DFT results

Within transition-state theory on r²SCAN+rVV10, H2 adsorbed on AlN(0001), with NH2 on three in four of the top Al atoms and NH3 on the rest, carrying the product of Ru(PhEt)(Et-chd) → Ru(PhEt)* + Et-chd (1.00 nm² cell) (remark: not checked against measurements; includes a rearrangement of the surface; the polar slab has an unscreened field; the precursor's own reaction is doubtful) is found to have a log10 of the pre-exponential for desorption of the adsorbed molecule without reaction, in s⁻¹, at 250 °C of 12.2, a log10 of the first-order rate constant for molecular desorption in s⁻¹ at 150 °C of 12.6, a log10 of the first-order rate constant for molecular desorption in s⁻¹ at 250 °C of 12.5, a log10 of the first-order rate constant for molecular desorption in s⁻¹ at 350 °C of 12.5 and a log10 of the first-order rate constant for molecular desorption in s⁻¹ at 450 °C of 12.4.